Simulation summary

Tm6Ta5C11 (P2/m); r2SCAN; theoretical density 11.88 g/cm^3; ΔE vs. competing phases 14 meV per atom; DOS at the Fermi level 0.18 per eV per atom
Ti$_{3}$TaC$_{4}$ (R-3m); r2SCAN; theoretical density 7.43 g/cm^3; ΔE vs. competing phases 21 meV per atom; cohesive energy 7.50 eV per atom; DOS at the Fermi level 0.22 per eV per atom
Ba3Al3As5 (R-3c); r2SCAN+rVV10; static dielectric constant for point-charge screening 16.1
Ti$_{2}$Ni$_{3}$Sb$_{3}$ (Imm2); r2SCAN; formation energy per atom -0.54 eV per atom